BiHg$_2$ (P6/mmm) by PET-OMAD-S (machine-learned potential) (remark: doubtful: it relaxed to a cell whose proportions differ from the given one's by over 8%) -> V/N 25.2 Å³/atom
Al$_2$PAs (P3m1) by PBEsol -> V/N 21.7 Å³/atom